{"compound": "orthorhombic SrCaLu4O8", "space_group": "Amm2, no. 38", "method": "MS-PBEl", "hole eff. mass (directional harmonic avg.) [mₑ]": 1.408}
{"compound": "tetragonal Ga2Al4P3Sb3", "space_group": "P-4m2, no. 115", "system": "-3.6% biaxial strain in the (001) plane", "method": "TASK", "remark": "doubtful", "hole eff. mass (directional harmonic avg.) [mₑ]": 0.244}
{"compound": "triclinic Sr2CaGa2P4", "space_group": "P1, no. 1", "system": "+1% uniaxial strain along [100]", "method": "DFT (PBEsol)", "hole eff. mass (directional harmonic avg.) [mₑ]": 0.306, "energy relative to the unstrained structure [meV atom⁻¹]": 0.384, "σ (uniaxial, tension positive) [GPa]": 0.582}
{"compound": "chalcopyrite magnesium germanium phosphide", "system": "+1% biaxial strain in the (001) plane", "method": "DFT (PBEsol)", "hole eff. mass (directional harmonic avg.) [mₑ]": 0.266, "median ħω of optical transitions [eV]": 4.079, "energy relative to the unstrained structure [meV atom⁻¹]": 0.934, "mean in-plane normal stress in the tension-positive convention [GPa]": 0.697}